Computed values

Task: estimate the the Boltzmann equation for a metal (r2SCAN, scaled by Ziman's formula, with PBEsol's spin-orbit correction) result for Sc4HfN5 (I4/m) (spin-orbit: if heavy).
Answer: r2SCAN Ziman electron-phonon resistivity at 77 K, SOC-corrected where applicable 0.39 μΩ cm

Q: What does the Boltzmann equation for a metal (r2SCAN, scaled by Ziman's formula, with PBEsol's spin-orbit correction) give for Mg8GeSb (Pmmm, No. 47) (spin-orbit: if heavy)?
A: The r2SCAN Ziman electron-phonon resistivity at 77 K, SOC-corrected where applicable is 1.86 μΩ cm.

Q: What does the Boltzmann equation for a metal (r2SCAN, scaled by Ziman's formula, with PBEsol's spin-orbit correction) give for ZrHf3C4 (R-3m, No. 166)?
A: The r2SCAN Ziman electron-phonon resistivity at 77 K, SOC-corrected where applicable is 1.01 μΩ cm.

Task: estimate the the Boltzmann equation for a metal (r2SCAN, scaled by Ziman's formula, with PBEsol's spin-orbit correction) result for Be2Hf3Ge2 (Immm, No. 71) (spin-orbit: if heavy).
Answer: r2SCAN Ziman electron-phonon resistivity at 77 K, SOC-corrected where applicable 2.63 μΩ cm

Q: What does the Boltzmann equation for a metal (r2SCAN, scaled by Ziman's formula, with PBEsol's spin-orbit correction) give for Au4Pd4Sb (I4/mmm, No. 139) (spin-orbit: if heavy)?
A: The r2SCAN Ziman electron-phonon resistivity at 77 K, SOC-corrected where applicable is 3.87 μΩ cm.

Q: What does the Boltzmann equation for a metal (r2SCAN, scaled by Ziman's formula, with PBEsol's spin-orbit correction) give for Th2YAs2Se (Immm, No. 71) (spin-orbit: if heavy)?
A: The r2SCAN Ziman electron-phonon resistivity at 77 K, SOC-corrected where applicable is 4.62 μΩ cm.

Task: estimate the the Boltzmann equation for a metal (r2SCAN, scaled by Ziman's formula, with PBEsol's spin-orbit correction) result for Mo2Ta (Cmcm, No. 63).
Answer: r2SCAN Ziman electron-phonon resistivity at 77 K, SOC-corrected where applicable 0.57 μΩ cm

Q: What does the Boltzmann equation for a metal (r2SCAN, scaled by Ziman's formula, with PBEsol's spin-orbit correction) give for MoWV (P3m1, No. 156) (spin-orbit: if heavy)?
A: The r2SCAN Ziman electron-phonon resistivity at 77 K, SOC-corrected where applicable is 0.54 μΩ cm.